compound, space group, case, method, remark, result
(100) Pt₂ZrSi₂ surface, "P4/nmm, No. 129", t_film = 5.8 Å, HSE06, -, N(E) within ~0.2 eV of E_F 0.398 states/eV per atom
Ru₂LaSb₂, "I4/mmm, No. 139", -, N12, -, N(E) within ~0.2 eV of E_F 0.492 states/eV per atom
Ga₃ZnCa, -, "(100) film, thickness ~8 Å, Sr replacing the outermost Ca atoms", HSE06, doubtful, N(E) within ~0.2 eV of E_F 0.377 states/eV per atom
Mo₂WTa, "Immm, No. 71", -, r2SCAN+SOC, -, N(E) within ~0.2 eV of E_F 0.387 states/eV per atom; avg. Fermi velocity v_F 7.555 10⁵ m/s
GaLa₆Sb₂, "P6̄2m, No. 189", -, HISS, -, N(E) within ~0.2 eV of E_F 0.941 states/eV per atom
Ni₂Fe, -, "(001) film, thickness ~9 Å, Co replacing the outermost Fe atoms", r2SCAN, -, N(E) within ~0.2 eV of E_F 0.739 states/eV per atom; DOS spin polarization near E_F -63.60 %; highest spin magnetic moment among all atomic sites 3.110 Bohr magnetons
Y3Pd2Zn, P-3m1, "(10-10) surface, 4.3 Å film", r2SCAN, -, N(E) within ~0.2 eV of E_F 0.807 states/eV per atom
SrRhCoSi2, I-4m2, -, PBEsol, -, N(E) within ~0.2 eV of E_F 0.377 states/eV per atom; Voigt–Reuss–Hill shear modulus 72.36 GPa; Young's modulus (Voigt–Reuss–Hill average) 174.5 GPa; elastic stiffness c11 218.2 GPa; elastic stiffness c12 87.84 GPa; elastic stiffness c13 59.98 GPa
SrScAs, P4/nmm, "(100) surface, 10.6 Å film", r2SCAN, -, N(E) within ~0.2 eV of E_F 0.756 states/eV per atom
In5N2P2Sb, I-4m2, "(100) surface, 5.9 Å film", HISS, -, N(E) within ~0.2 eV of E_F 0.106 states/eV per atom
(110) RhFe₄Ti₅ surface, "P4/mmm, No. 123", t_film = 6.2 Å, r2SCAN, doubtful, N(E) within ~0.2 eV of E_F 0.917 states/eV per atom; DOS spin polarization near E_F -37.16 %; highest spin magnetic moment among all atomic sites 2.534 Bohr magnetons
(110) Ti₆N₅ surface, "C2/m, No. 12", t_film = 8.5 Å, PBEsol, -, N(E) within ~0.2 eV of E_F 0.542 states/eV per atom
V4WRu, Cmmm, "(100) surface, 8.4 Å film", HSE06, -, N(E) within ~0.2 eV of E_F 0.639 states/eV per atom
Zn₅Ag₄Hf, "P4/mmm, No. 123", -, r2SCAN, -, N(E) within ~0.2 eV of E_F 0.342 states/eV per atom
Hf2Zn3, Cmcm, "(001) surface, 6.3 Å film", HISS, -, N(E) within ~0.2 eV of E_F 0.705 states/eV per atom
Hf₄C₃N, -, "(110) film, film thickness ~11 Å, {100}-oriented with respect to the parent cubic axes", HSEsol, -, N(E) within ~0.2 eV of E_F 0.124 states/eV per atom